DFT results

We ran r2SCAN meta-GGA on tetragonal RhRuLaP₂ [I-4m2] and found that its calculated band gap is 0.00 eV.
We ran r2SCAN+D4 on Ba2CdF6 [P-3m1] and found that its calculated band gap is 5.93 eV.
When ZnGaNO [Pmc21] is calculated with B3PW91, the calculated band gap is 2.93 eV.
When CaCuN [P42/mmc] is calculated with SCAN, the calculated band gap is 0.55 eV.